Q: What does r²SCAN give for Ba5Pd2Sb (I4/mcm)?
A: The mean atoms-in-molecules (AIM) charge on Ba is 1.02 e, the mean atoms-in-molecules (AIM) charge on Pd is -1.54 e and the mean atoms-in-molecules (AIM) charge on Sb is -1.96 e.

Q: What does r2SCAN+rVV10 give for BaScBi3 (Pbcm)?
A: The mean atoms-in-molecules (AIM) charge on Ba is 1.26 e, the mean atoms-in-molecules (AIM) charge on Sc is 1.47 e and the mean atoms-in-molecules (AIM) charge on Bi is -0.91 e.

Task: estimate the r²SCAN result for Ni7AlAs2Te2 (I4/mmm).
Answer: mean atoms-in-molecules (AIM) charge on Ni -0.24 e, mean atoms-in-molecules (AIM) charge on Al 1.97 e, mean atoms-in-molecules (AIM) charge on As -0.16 e and mean atoms-in-molecules (AIM) charge on Te 0.00 e

Task: estimate the r²SCAN result for K2Ag2PbF6 (C2/m).
Answer: mean atoms-in-molecules (AIM) charge on K 0.89 e, mean atoms-in-molecules (AIM) charge on Ag 0.70 e, mean atoms-in-molecules (AIM) charge on Pb 1.59 e and mean atoms-in-molecules (AIM) charge on F -0.79 e

Task: estimate the r²SCAN result for Cu2AgAu6 (C2/m).
Answer: mean atoms-in-molecules (AIM) charge on Cu 0.40 e, mean atoms-in-molecules (AIM) charge on Ag 0.20 e and mean atoms-in-molecules (AIM) charge on Au -0.17 e

Q: What does r²SCAN give for Ti2SbP (P63/mmc)?
A: The mean atoms-in-molecules (AIM) charge on Ti is 1.40 e, the mean atoms-in-molecules (AIM) charge on Sb is -1.06 e and the mean atoms-in-molecules (AIM) charge on P is -1.75 e.

Task: estimate the r2SCAN+U result for Tl5Ce2F12 (C2/m).
Answer: mean atoms-in-molecules (AIM) charge on Tl 0.87 e, mean atoms-in-molecules (AIM) charge on Ce 2.55 e and mean atoms-in-molecules (AIM) charge on F -0.79 e

Q: What does r2SCAN+rVV10 give for CsHoCdTe3 (Cmcm)?
A: The mean atoms-in-molecules (AIM) charge on Cs is 0.78 e, the mean atoms-in-molecules (AIM) charge on Ho is 1.80 e, the mean atoms-in-molecules (AIM) charge on Cd is 0.48 e and the mean atoms-in-molecules (AIM) charge on Te is -1.02 e.

Task: estimate the r²SCAN result for TiTa2Nb (Fm-3m).
Answer: mean atoms-in-molecules (AIM) charge on Ti 0.99 e, mean atoms-in-molecules (AIM) charge on Ta -0.42 e and mean atoms-in-molecules (AIM) charge on Nb -0.16 e

Q: What does r²SCAN give for Sc2OsTl (P4/mmm)?
A: The mean atoms-in-molecules (AIM) charge on Sc is 1.52 e, the mean atoms-in-molecules (AIM) charge on Os is -2.05 e and the mean atoms-in-molecules (AIM) charge on Tl is -0.99 e.

Task: estimate the r²SCAN result for Th(AsO4)F (C2/m).
Answer: mean atoms-in-molecules (AIM) charge on Th 2.97 e, mean atoms-in-molecules (AIM) charge on As 2.89 e, mean atoms-in-molecules (AIM) charge on O -1.27 e and mean atoms-in-molecules (AIM) charge on F -0.78 e

Q: What does r2SCAN+rVV10 give for rubidium hexachlorostannate (Fm-3m)?
A: The mean atoms-in-molecules (AIM) charge on Rb is 0.88 e, the mean atoms-in-molecules (AIM) charge on Sn is 2.13 e and the mean atoms-in-molecules (AIM) charge on Cl is -0.65 e.

Task: estimate the r2SCAN+U result for InUCl6 (R-3).
Answer: mean atoms-in-molecules (AIM) charge on In 0.89 e, mean atoms-in-molecules (AIM) charge on U 2.53 e and mean atoms-in-molecules (AIM) charge on Cl -0.57 e

Q: What does r²SCAN give for Sr2PdPtZn (Imm2)?
A: The mean atoms-in-molecules (AIM) charge on Sr is 1.31 e, the mean atoms-in-molecules (AIM) charge on Pd is -1.04 e, the mean atoms-in-molecules (AIM) charge on Pt is -1.50 e and the mean atoms-in-molecules (AIM) charge on Zn is -0.07 e.

Task: estimate the r²SCAN result for LaRh3Sn2 (P6/mmm).
Answer: mean atoms-in-molecules (AIM) charge on La 1.63 e, mean atoms-in-molecules (AIM) charge on Rh -0.78 e and mean atoms-in-molecules (AIM) charge on Sn 0.36 e

Task: estimate the r²SCAN result for tetragonal BaPbO3 (I4/mcm).
Answer: mean atoms-in-molecules (AIM) charge on Ba 1.60 e, mean atoms-in-molecules (AIM) charge on Pb 2.12 e and mean atoms-in-molecules (AIM) charge on O -1.24 e

Q: What does r²SCAN give for Ca8Al2Si (Immm)?
A: The mean atoms-in-molecules (AIM) charge on Ca is 1.17 e, the mean atoms-in-molecules (AIM) charge on Al is -3.15 e and the mean atoms-in-molecules (AIM) charge on Si is -3.05 e.

Task: estimate the r²SCAN result for La3Rh4In7 (C2/m).
Answer: mean atoms-in-molecules (AIM) charge on La 1.48 e, mean atoms-in-molecules (AIM) charge on Rh -1.16 e and mean atoms-in-molecules (AIM) charge on In 0.03 e

Q: What does r²SCAN give for Sr7W4O19 (C2/m)?
A: The mean atoms-in-molecules (AIM) charge on Sr is 1.65 e, the mean atoms-in-molecules (AIM) charge on W is 3.09 e and the mean atoms-in-molecules (AIM) charge on O is -1.26 e.

Task: estimate the r²SCAN result for Tb5Tl3 (I4/mcm).
Answer: mean atoms-in-molecules (AIM) charge on Tb 1.25 e and mean atoms-in-molecules (AIM) charge on Tl -2.04 e

Q: What does r²SCAN give for Ba3YSn2O9 (P-3m1)?
A: The mean atoms-in-molecules (AIM) charge on Ba is 1.59 e, the mean atoms-in-molecules (AIM) charge on Y is 2.20 e, the mean atoms-in-molecules (AIM) charge on Sn is 2.56 e and the mean atoms-in-molecules (AIM) charge on O is -1.34 e.

Task: estimate the r²SCAN result for Sc8As3Se4S (R-3m).
Answer: mean atoms-in-molecules (AIM) charge on Sc 1.63 e, mean atoms-in-molecules (AIM) charge on As -1.86 e, mean atoms-in-molecules (AIM) charge on Se -1.46 e and mean atoms-in-molecules (AIM) charge on S -1.65 e

Task: estimate the r²SCAN result for Y3AgSiSe7 (P63).
Answer: mean atoms-in-molecules (AIM) charge on Ag 0.12 e, mean atoms-in-molecules (AIM) charge on Y 1.98 e, mean atoms-in-molecules (AIM) charge on Si 2.22 e and mean atoms-in-molecules (AIM) charge on Se -1.19 e

Q: What does r²SCAN give for Ag2NiVS4 (P-42m)?
A: The mean atoms-in-molecules (AIM) charge on Ag is 0.44 e, the mean atoms-in-molecules (AIM) charge on Ni is 0.57 e, the mean atoms-in-molecules (AIM) charge on V is 1.49 e and the mean atoms-in-molecules (AIM) charge on S is -0.74 e.